{"compound": "rhodium zinc gallium boride (Rh₅Zn₂GaB₂)", "space_group": "P4/mbm", "method": "r2SCAN meta-GGA", "PDOS(E_F) of rhodium 4d orbitals per eV per atom of Rh": 0.31, "PDOS(E_F) of zinc 3d orbitals per eV per atom of Zn": 0.007, "PDOS(E_F) of gallium 4s orbitals per eV per atom of Ga": 0.016, "PDOS(E_F) of gallium 4p orbitals per eV per atom of Ga": 0.16, "PDOS(E_F) of boron 2p orbitals per eV per atom of B": 0.13}